Within r2SCAN+rVV10, the (311) surface of Al5Se8 (F-43m) is found to have a surface energy of 0.4 J/m2. Within r2SCAN, the (111) surface of Mo2C (Pbcn) is found to have a surface energy of 2.7 J/m2. Within r2SCAN, the RhAuSn2(01-11) surface (P-3m1, trigonal) is found to have a surface energy of 1.1 J/m2. the GdPt2Zn3(11-20) surface (P6/mmm, hexagonal) was studied in r2SCAN, where its surface energy equals 1.4 J/m2.